PBE+D3(BJ) run on laitakarite (Bi4Se3) (R-3m), -0.8% biaxial strain in the (0001) plane finished: (0001) out-of-plane strain = 0.993 %